{"formula": "gallium monoarsenide (GaAs)", "case": "tantalum atom occupying a gallium lattice site, charge 0, spin 1, about Td symmetry, nucleus: As with 3 Ga at 2.46 Å and 1 Ta at 2.52 Å, 2.52 Å from the atom with the most spin, mean of 4 alike", "xc": "r2SCAN on HSE06 geometries", "C_Q(⁷⁵As) [MHz]": -88.7, "spin-up minus spin-down electron count in the atom's Voronoi cell [electrons]": 0.021}